Calculated properties

Crystal  Symmetry  Method  Remark  Enthalpy of mixing ΔH_mix from the I-42d end members Zr2Pt2AlBi and Hf2Pt2AlBi [meV/atom]
BiAlPt2ZrHf  I-4, tetragonal  r²SCANh  doubtful: it includes the strain energy of another functional's geometry  -0.091